{"compound": "hexagonal Pd₆Si₂Ge", "space_group": "P6̄", "method": "DFT-PBEsol", "volumetric mass density [g/cm³]": 9.999, "mean distance to the closest neighbouring atom [Å]": 2.473, "lattice parameter a [Å]": 6.550, "c lattice constant [Å]": 3.430, "mean nearest-neighbour (NN) distance of silicon for a coordination number of 9 [Å]": 2.501, "mean nearest-neighbour (NN) distance of germanium for a coordination number of 9 [Å]": 2.640}
{"compound": "trigonal KNa₃Te₂O₆", "space_group": "P3̄", "method": "DFT-r2SCAN", "volumetric mass density [g/cm³]": 3.900, "mean distance to the closest neighbouring atom [Å]": 2.088, "lattice parameter a [Å]": 5.929, "c lattice constant [Å]": 6.423, "mean nearest-neighbour (NN) distance of potassium for a coordination number of 6 [Å]": 2.625, "mean nearest-neighbour (NN) distance of sodium for a coordination number of 6 [Å]": 2.626}